According to DFT (r2SCAN), a Li_Ga center in indium gallium zinc oxide (ZnInGaO4) in R3m (ordered host, defect in charge state -2) has a smallest eigenvalue of the on-site force-constant matrix of Li of 2.9 eV/Å², an on-site IFC of Li (intermediate axis) of 4.9 eV/Å² and an on-site IFC of Li (stiffest axis) of 4.9 eV/Å².